First-principles data

## Pt5PbP [P4/mmm]
DFT-LDA results
average DOS within approximately ±0.4 eV of the Fermi level: 0.380 states/eV per atom

## hexagonal yttrium copper aluminum germanide (Y₃CuAl₃Ge₂) [P6̄2m], (101̄0) face, d_slab = 18.1 Å
r²SCAN-L results
theoretical band gap E_g: 0.0 eV

## tetragonal intermetallic RhBi₄(110) surface [P4/nbm], d_slab = 6.6 Å
r2SCAN meta-GGA results
average nearest-neighbour interatomic distance: 2.745 Å
film thickness (nucleus to nucleus): 5.616 Å
smallest interatomic separation: 2.738 Å

## orthorhombic niobium platinum silicide (NbPtSi) [Pnma], Ir_Pt defect, on 1 of 8 sublattice sites
TM results
average DOS within approximately ±0.4 eV of the Fermi level: 0.538 states/eV per atom

## Mg3MoO6 [R3], Li substituting for Mg (site 1 of 3), 1 in 21
DD-r²SCANH results
theoretical energy separation between the highest filled and lowest empty states: 0.000 eV
net spin magnetic moment per cell: 1 μ_B
maximum local spin moment: 0.248 μ_B

## CaYRhGa [Amm2], (010) surface, 4.0 Å film
BEEF-vdW results
average DOS within approximately ±0.2 eV of the Fermi level: 0.735 states/eV per atom

## orthorhombic Ag₃TeSe₄ [Pmn2₁]
mBEEF results
remark: doubtful: it includes the strain energy of another functional's geometry
ΔE_f: 0.0 eV atom⁻¹

## monoclinic CASN(100) surface [P2₁], d_slab = 9.8 Å
HSE06 hybrid DFT results
ionization energy: 4.4 eV

## delafossite LaCuO₂ [R3̄m], Li_Cu defect, on 1 of 8 sublattice sites
r²SCAN+D3(BJ)-ATM results
theoretical maximum gap around the Fermi energy: 2.810 eV
theoretical energy separation between the highest filled and lowest empty states: 2.810 eV

## Ca2FeO3Br [P4/nmm], sheet, 1 layer
DFT-LDA results
remark: not the ground state; doubtful: it includes the strain energy of another functional's geometry
ΔE_f: -2.5 eV atom⁻¹

## hexagonal uranium rhenium boride (UReB₃) [P6₃/mmc], Zr_U defect, on 1 of 6 sublattice sites
r2SCAN meta-GGA results
ΔE_sub: -0.2 eV

## Na2LiCoH6 [P-3m1]
r²SCAN+rVV10 results
volume: 10 Å³ per atom

## orthorhombic zirconium zinc oxide (Zr₃ZnO) [Cmcm], (110) face, d_slab = 9.7 Å
r2SCAN meta-GGA results
electron work function: 3.5 eV

## monoclinic MgZnPbSnTe₄ [P2/m]
r2SCAN meta-GGA results
ΔE_f: -0.5 eV atom⁻¹

## orthorhombic CaLaCuSe₂Te [Cmcm], neutral V_Ca defect, 36-atom supercell, elemental reference states
r²SCAN+D3(BJ)-ATM+SOC results
remark: doubtful: it includes the strain energy of another functional's geometry
energy of formation: 5.1 eV

## orthorhombic rubidium antimonide (RbSb) [P2₁2₁2₁], Sn_Sb defect (7-fold site), on 1 of 16 sublattice sites
HSE06 hybrid DFT results
theoretical maximum gap around the Fermi energy: 0.595 eV
theoretical energy separation between the highest filled and lowest empty states: 0.595 eV
net spin magnetic moment per cell: 1 μ_B
maximum local spin moment: 0.263 μ_B
experiment: undoped RbSb (P212121): band gap = 0.88 eV

## monoclinic intermetallic V₁₁Fe [C2/m], neutral Vac_V defect (site 1 of 5), 24-atom cell, Fe-rich growth conditions
r2SCAN meta-GGA results
energy of formation: 2.4 eV

## monoclinic In₃Al₃P₅Sb [Cm], neutral V_P defect (site 4 of 5), simulation box of 36 atoms
DFT-LDA results
remark: doubtful
net spin magnetic moment per cell: 0.000 μ_B
maximum local spin moment: 0.000 μ_B

## Zr2Sn [I4/mcm], (101) surface, 8.7 Å film
DFT (PBEsol) results
electron work function: 3.7 eV

## monoclinic niobium titanium telluride (NbTi₂Te₆) [C2/m]
rVV10 results
volume: 29 Å³ per atom

## orthorhombic Ti₃Sn(010) surface, d_slab = 10.4 Å
MACE-MPA-0 (machine-learned potential) results
surface energy σ: 1.4 J/m2

## triclinic BaSi₇P₁₀ [P1], Te_P defect (site 3 of 10), on 1 of 20 sublattice sites
r2SCAN meta-GGA results
remark: doubtful
ΔE_sub: 1.5 eV

## tetragonal intermetallic Mo₇Ag [P4/mmm], neutral V_Mo defect (site 2 of 3), simulation box of 32 atoms
HSE06 hybrid DFT results
average DOS within approximately ±0.4 eV of the Fermi level: 0.656 states/eV per atom

## cubic strontium tungsten oxide (SrW₄O₁₂) [Im3̄m], neutral V_W defect, simulation box of 34 atoms
r2SCAN meta-GGA results
mean radial displacement of the defect's first coordination shell (positive outward): 0.116 Å
maximum change in position of a host atom: 0.353 Å

## HfPtS₃Se, P_Se defect in a sheet, 25% P doping
DFT-LDA results
net spin magnetic moment per cell: 1 μ_B
maximum local spin moment: 0.270 μ_B

## Hg3SeTe2 [P3m1], I substituting for Te (site 3 of 4), 1 in 16
PET-OMat-S (machine-learned potential) results
ΔE_sub: -0.4 eV

## trigonal PbVAsO₆ [P312]
r²SCAN+rVV10 results
theoretical minimum direct energy gap: 0.507 eV

## YLuNb2O8 [P2], neutral Nb vacancy (site 2 of 2), 24-atom cell
r2SCAN meta-GGA results
remark: doubtful: a label or description may not fit the structure that was computed
mean radial displacement of the defect's first coordination shell (positive outward): 0.171 Å

## Sc5BiSe4 [Immm], (010) surface, 8.3 Å film
DFT (PBEsol) results
surface energy σ: 0.4 J/m2

## MgZrIrIn [F-43m], (110) surface, 4.6 Å film
DFT-LDA results
remark: doubtful: it includes the strain energy of another functional's geometry
surface energy σ: 1.7 J/m2

## 4H-tin disulfide, As_Sn defect, on 1 of 8 sublattice sites
DFT-LDA results
remark: doubtful
net spin magnetic moment per cell: 0.001 μ_B
maximum local spin moment: 0.000 μ_B

## PbCd3Se2Te2 [Pm], neutral Te-on-Cd antisite (site 3 of 3), 32-atom cell
HSE06 hybrid DFT results
theoretical maximum gap around the Fermi energy: 1.505 eV
theoretical energy separation between the highest filled and lowest empty states: 1.505 eV